PW91 gives ScBN$_2$ (Cm, #8) a hole effective mass m$_h$* harmonically averaged over directions of 1.074 mₑ.
PET-MAD-S 1.6+D3(BJ) (machine-learned potential) predicts that TlGaSeTe (P$\bar{6}$m2, #187) has a lowest zone-center optical phonon frequency (negative if imaginary) of 15.56 1/cm.
r2SCAN+D3(BJ) predicts that MoSSe (P$\bar{6}$m2, #187) (P$\bar{6}$m2 ordering, 30% unlike pairs) has a mean atomic volume of 19 Å^3/atom.
PBE gives Ag$_2$CuSn (Pm, #6) (+0.8% uniaxial strain parallel to [010]) a longest Ag–neighbour distance in the first coordination sphere of 3.260 angstrom and a mean transverse normal strain of -0.329 %.
PBE predicts that HfTiGe2Si2 (C2) has an electronic DOS in a window of about ±0.2 eV centered on the Fermi energy of 0.352 states/eV per atom.
PBE gives LaAuAl (P63/mmc) a mean atomic volume of 24 Å^3/atom.
SevenNet-l3i5+D3(BJ) (machine-learned potential) gives Mg$_2$TiHfO$_6$ (R3, #146) an incompressibility of 157 GPa.
r2SCAN predicts that ScAgTi2O6 (I-42m) has a calculated minimum direct band gap of 2.066 eV.
PBEsol predicts that Sr$_2$InVO$_6$ (Fm$\bar{3}$m, #225) has an E$_f$ of -2.5 eV atom⁻¹.
mBJ predicts that Sn$_3$GeO$_8$ (Pmmm, #47) has a m$_e$* of 0.24 mₑ.
PET-OMAD-S (machine-learned potential) gives HfTiRuN$_3$ (P3m1, #156) a lowest zone-center optical phonon frequency (negative if imaginary) of 112.4 1/cm.
HSE06@PBE gives a 2D form of HfSSe an electron affinity χ of 4.7 eV.
PBE gives Fe$_6$AuSn$_4$ (R$\bar{3}$m, #166) an electronic DOS in a window of about ±0.4 eV centered on the Fermi energy of 0.644 states/eV per atom, a spin polarisation of the electronic states near the Fermi level of -29.38 % and a max. atomic spin moment m$_s$ of 2.137 Bohr magnetons.
LDA predicts that KHgSb (P6$_3$/mmc, #194) has an E$_f$ of -0.4 eV atom⁻¹.
MACE-MPA-0 (machine-learned potential) gives MoNbN$_2$ (P4/mmm, #123) (remark: without LO-TO splitting) an ω$_{max}$(Γ) of 349 1/cm.
PBEsol+SOC predicts that a 2D form of silver monobromide has an ionization potential (IP) of 6.2 eV.